Computed values

## bare m-HfO2(-111) surface, C atom (bonded to 3 H and Al, and to Hf of the surface) of intact adsorbed AlMe2(OiPr), adsorption density 0.76 nm⁻²
r2SCAN on r2SCAN+rVV10 geometries results
Bader charge of C (ground state): -0.67 e
Bader charge of C (with the core hole, counting its charge): -1.36 e
adsorbate's gain of Bader electrons with the core hole (which overstates the charge transfer): 0.15

## 4H-silicon carbide (space group P6_3mc), B–Ga complex (B_C–Ga_Si), 4H host, defect charge 0, C site (C–Si 4 × 1.89 Å) and Si site (Si–C 4 × 1.89–1.90 Å)
r²SCAN results
Bader charge of C (one atom 5.5 Å from the defect's centre): -2.74 e

## α-cristobalite SiO2(101) with 4.9 single silanols per nm², C atom (in a molecule with no bond to the surface; bonded to 3 H and C) of intact adsorbed (1,5-cyclooctadiene)(ethylcyclopentadienyl)iridium, coverage 0.61 per nm²
r2SCAN on r2SCAN+rVV10 geometries results
Bader charge of C (ground state): 0.05 e
Bader charge of C (with the core hole, counting its charge): -1.10 e
adsorbate's gain of Bader electrons with the core hole (which overstates the charge transfer): 0.04

## β-Si3N4(0001) with 6.0 OH and 6.0 NH per nm², C atom (in C16H40N4Ta, which has no bond to the surface; bonded to N and 3 C) of reacted Ta(NtBu)(NEt2)3 (turned into C16H40N4Ta (with H from the slab, with no bond to the surface)), coverage 0.67 per nm²
r2SCAN on r2SCAN+rVV10 geometries results
remark: the surface is metastable, as it has a lower form; other products may be lower
Bader charge of C (ground state): 0.49 e
Bader charge of C (with the core hole, counting its charge): -0.66 e
adsorbate's gain of Bader electrons with the core hole (which overstates the charge transfer): 0.05